First-principles data

Formula	Case	Theory	Remark	Result
4H-SiC	V<sub>Si</sub>, Si_h site, net magnetic moment 2 μB at q = 0 and 3 μB at q = -1, not the lowest-energy form but a metastable one at q = 0	HSE06	may be a broken-symmetry spin state; such values missed their lab check	E<sub>rel</sub> (q = 0, from the q = -1 geometry) 0.24 eV; Huang–Rhys factor on the q = 0 potential energy surface, starting from the q = -1 structure 3.6; energy of the effective phonon mode at charge 0, 1D configuration coordinate for the 0/-1 transition 53 meV; E<sub>rel</sub> (q = -1, from the q = 0 geometry) 0.24 eV; Huang–Rhys factor on the q = -1 potential energy surface, starting from the q = 0 structure 3.6; energy of the effective phonon mode at charge -1, 1D configuration coordinate for the 0/-1 transition 53 meV
CHC* → CH* + C* on Pt(111)	-	rev-vdW-DF2	-	breaking C–C bond length in the transition state 1.52 Å; rigid-slab imaginary frequency at the first-order saddle point, given as a positive number 175 1/cm; Bader charge on the adsorbate in the transition state (net) -0.39 e; ZPE(TS) − ZPE(reactant state) -0.01 eV